* Mo(110) (bare) versus SiOCH, represented by methylated amorphous SiO2 with 2.8 Si–CH3 and 1.4 OH per nm², initial uptake of bis(ethylcyclopentadienyl)ruthenium after the inhibitor pyridine (100 Pa; a layer with a one-molecule gap in each cell wherever it stays), under 10 Pa of precursor: transition-state theory on optB88-vdW//r2SCAN+rVV10 (no better than guessing on published processes) (remark: r2SCAN+rVV10 missed its lab check on sticking probabilities; first steps on ideal surfaces, not a film's selectivity; one patch of a glass that a learned potential made; the slab may have a lower form; this approach missed its lab check on selectivity; uptake on Mo(110) may be too high; uptake on SiOCH may be too high) base-10 logarithm of the uptake rate on Mo(110) relative to SiOCH at 250 °C 10.9, base-10 logarithm of the uptake rate on Mo(110) relative to SiOCH at 350 °C 8.3